When YVCu2Te4 (P2/m) is calculated with optPBE-vdW, the total magnetic moment per atom is 0.27 μB per atom.
When Sr3MgCo2O6 (C2) is calculated with r2SCAN (remark: not the ground state), the average distance from Mg to its 4 nearest neighbors is 1.937 Å and the average distance from Co to its 4 nearest neighbors is 1.961 Å.
When Hf2TiSiC4 (P3m1) is calculated with PBEsol, the bulk modulus B is 166 GPa.
We ran HSE06 on Rh3Ga (Pm-3m) and found that its lowest zone-center optical phonon frequency (negative if imaginary) is 148.5 cm⁻¹.